When BiTiF6 (R-3) (+0.75% uniaxial strain along [0001]) is calculated with PBEsol+DMFT, the maximum long-time d-shell magnetic moment in the paramagnetic phase is 0.976 μB and the instantaneous d-shell moment (maximum over sites) is 1.203 μB.
We ran PBEsol+DMFT on FeCoSi (P3m1) (-1% biaxial strain in the (11-20) plane) and found that its maximum long-time d-shell magnetic moment in the paramagnetic phase is 2.326 μB and its instantaneous d-shell moment (maximum over sites) is 2.580 μB.
We ran PBEsol+DMFT on LiFeHfTiO6 (R3, no. 146) and found that its maximum long-time d-shell magnetic moment in the paramagnetic phase is 4.679 μB and its instantaneous d-shell moment (maximum over sites) is 4.711 μB.
We ran PBEsol+DMFT on Mn23C6 (Fm-3m) and found that its maximum long-time d-shell magnetic moment in the paramagnetic phase is 1.101 μB, its instantaneous d-shell moment (maximum over sites) is 2.301 μB and its mass enhancement m*/m is 1.732.
When Mn5In2Al (I4/mmm, no. 139) is calculated with PBEsol+DMFT, the maximum long-time d-shell magnetic moment in the paramagnetic phase is 2.560 μB and the instantaneous d-shell moment (maximum over sites) is 2.999 μB.
We ran PBEsol+DMFT on Y2Ni4AlSi3 (P-4m2, no. 115) (ε_biax = +0.8% in the (001) plane) and found that its maximum long-time d-shell magnetic moment in the paramagnetic phase is 0.085 μB, its instantaneous d-shell moment (maximum over sites) is 1.002 μB and its mass enhancement m*/m is 1.142.
We ran PBEsol+DMFT on Zr3TiBi4 (P3m1) and found that its maximum long-time d-shell magnetic moment in the paramagnetic phase is 0.410 μB, its instantaneous d-shell moment (maximum over sites) is 1.745 μB and its mass enhancement m*/m is 1.175.
When MnPd2Al (I4/mmm, no. 139) (fixed MnPd2Ga cell) is calculated with PBEsol+DMFT, the maximum long-time d-shell magnetic moment in the paramagnetic phase is 3.769 μB and the instantaneous d-shell moment (maximum over sites) is 3.876 μB.
When rutile VO2 is calculated with PBEsol+DMFT, the maximum long-time d-shell magnetic moment in the paramagnetic phase is 0.659 μB, the instantaneous d-shell moment (maximum over sites) is 1.573 μB and the mass enhancement m*/m is 2.038.
We ran PBEsol+DMFT on MoGa6 (Fm-3m) and found that its maximum long-time d-shell magnetic moment in the paramagnetic phase is 0.297 μB, its instantaneous d-shell moment (maximum over sites) is 1.791 μB and its mass enhancement m*/m is 1.089.
When VCrMnGe (F-43m) (-3.6% uniaxial strain along [110]) is calculated with PBEsol+DMFT, the maximum long-time d-shell magnetic moment in the paramagnetic phase is 0.679 μB, the instantaneous d-shell moment (maximum over sites) is 2.058 μB and the mass enhancement m*/m is 1.673.
When Ta2MnPd9 (I4/mmm, no. 139) (I4/mmm-type order, 67% pairs of dissimilar atoms) is calculated with PBEsol+DMFT (remark: not the ground state), the maximum long-time d-shell magnetic moment in the paramagnetic phase is 3.989 μB and the instantaneous d-shell moment (maximum over sites) is 4.054 μB.
When RuPt2AgAl4 (R-3m, no. 166) is calculated with PBEsol+DMFT, the maximum long-time d-shell magnetic moment in the paramagnetic phase is 0.048 μB, the instantaneous d-shell moment (maximum over sites) is 1.366 μB and the mass enhancement m*/m is 1.042.
We ran PBEsol+DMFT on CuAl2-type FeGe2 (-0.75% [001] uniaxial strain) and found that its maximum long-time d-shell magnetic moment in the paramagnetic phase is 0.927 μB, its instantaneous d-shell moment (maximum over sites) is 1.892 μB and its mass enhancement m*/m is 2.612.
When LuMoO4 (I41/amd) is calculated with PBEsol+DMFT, the maximum long-time d-shell magnetic moment in the paramagnetic phase is 0.831 μB and the instantaneous d-shell moment (maximum over sites) is 1.641 μB.
We ran PBEsol+DMFT on La2RhCuB2N2 (P-4m2, no. 115) and found that its maximum long-time d-shell magnetic moment in the paramagnetic phase is 0.040 μB, its instantaneous d-shell moment (maximum over sites) is 1.216 μB and its mass enhancement m*/m is 1.021.
We ran PBEsol+DMFT on RuNiCo4 (C2/m) and found that its maximum long-time d-shell magnetic moment in the paramagnetic phase is 1.105 μB, its instantaneous d-shell moment (maximum over sites) is 1.747 μB and its mass enhancement m*/m is 2.573.
When Nb2Fe7 (C2/m) (on the lattice of Hf2Fe7) is calculated with PBEsol+DMFT, the maximum long-time d-shell magnetic moment in the paramagnetic phase is 1.266 μB, the instantaneous d-shell moment (maximum over sites) is 2.161 μB and the mass enhancement m*/m is 2.532.
When cubic perovskite TlNiF3 (Pm-3m) (-1% biaxial strain in the (110) plane) is calculated with PBEsol+DMFT, the maximum long-time d-shell magnetic moment in the paramagnetic phase is 1.935 μB and the instantaneous d-shell moment (maximum over sites) is 1.952 μB.
When Co7Ge (Pmm2, no. 25) is calculated with PBEsol+DMFT, the maximum long-time d-shell magnetic moment in the paramagnetic phase is 0.668 μB, the instantaneous d-shell moment (maximum over sites) is 1.600 μB and the mass enhancement m*/m is 1.946.
When La4RuZn3 (Pmm2, no. 25) is calculated with PBEsol+DMFT, the maximum long-time d-shell magnetic moment in the paramagnetic phase is 0.081 μB, the instantaneous d-shell moment (maximum over sites) is 1.480 μB and the mass enhancement m*/m is 1.017.
We ran PBEsol+DMFT on Sc3CoIn (P6_3/mmc, no. 194) and found that its maximum long-time d-shell magnetic moment in the paramagnetic phase is 0.053 μB, its instantaneous d-shell moment (maximum over sites) is 1.369 μB and its mass enhancement m*/m is 1.025.
We ran PBEsol+DMFT on Ni7Sb (Fm-3m, no. 225) and found that its maximum long-time d-shell magnetic moment in the paramagnetic phase is 0.323 μB, its instantaneous d-shell moment (maximum over sites) is 1.044 μB and its mass enhancement m*/m is 2.007.
We ran PBEsol+DMFT on NbMnSb (P4/nmm) and found that its maximum long-time d-shell magnetic moment in the paramagnetic phase is 0.505 μB, its instantaneous d-shell moment (maximum over sites) is 2.039 μB and its mass enhancement m*/m is 1.427.
When VCu2 (Cmcm) (on the lattice of VAu2) is calculated with PBEsol+DMFT, the maximum long-time d-shell magnetic moment in the paramagnetic phase is 3.023 μB and the instantaneous d-shell moment (maximum over sites) is 3.285 μB.
When PtFe15 (Pm-3m) (-0.5% uniaxial strain along [001]) is calculated with PBEsol+DMFT, the maximum long-time d-shell magnetic moment in the paramagnetic phase is 1.859 μB and the instantaneous d-shell moment (maximum over sites) is 2.393 μB.
When HfFeCd4 (F-43m, no. 216) (fixed HfFeZn4 cell) is calculated with PBEsol+DMFT, the maximum long-time d-shell magnetic moment in the paramagnetic phase is 0.000 μB and the instantaneous d-shell moment (maximum over sites) is 1.728 μB.
We ran PBEsol+DMFT on TiBi2RuO6 (R3, no. 146) and found that its maximum long-time d-shell magnetic moment in the paramagnetic phase is 0.032 μB and its instantaneous d-shell moment (maximum over sites) is 1.141 μB.
We ran PBEsol+DMFT on NiAg8 (I4/mmm, no. 139) and found that its maximum long-time d-shell magnetic moment in the paramagnetic phase is 0.436 μB, its instantaneous d-shell moment (maximum over sites) is 0.986 μB and its mass enhancement m*/m is 1.679.
When TaNbPd6 (P-6m2, no. 187) is calculated with PBEsol+DMFT, the maximum long-time d-shell magnetic moment in the paramagnetic phase is 0.204 μB, the instantaneous d-shell moment (maximum over sites) is 1.778 μB and the mass enhancement m*/m is 1.087.
We ran PBEsol+DMFT on SnTaVS6 (P-31c, no. 163) and found that its maximum long-time d-shell magnetic moment in the paramagnetic phase is 1.347 μB and its instantaneous d-shell moment (maximum over sites) is 2.108 μB.
When MoWIr4Si2 (P4/mmm) is calculated with PBEsol+DMFT, the maximum long-time d-shell magnetic moment in the paramagnetic phase is 0.146 μB, the instantaneous d-shell moment (maximum over sites) is 1.737 μB and the mass enhancement m*/m is 1.050.